DFT results

When Si3GeSn2 [I-4m2, tetragonal] (at 1 GPa) is calculated with GW (G0W0 from PBE), the theoretical band gap is 0.8 eV.

We ran PBE on SiGe [P3m1, trigonal] and found that its theoretical band gap is 0.5 eV. Experimentally, Si0.5Ge0.5 (alloy, amorphous) has an optical gap of 1.43 eV (film, hydrogenated a-Si,Ge:H, about 50 at.% Ge, magnetron sputtered, Tauc plot).

When YNbO4 [Cmmm] is calculated with BLYP, the theoretical band gap is 2.3 eV. Experiment gives YNbO4 (C2/c) a band gap of 4.1 eV.

When LiBeAs [P4/nmm, tetragonal] (-2% uniaxial strain along [100]) is calculated with PBE0@PBE, the theoretical band gap is 2.2 eV.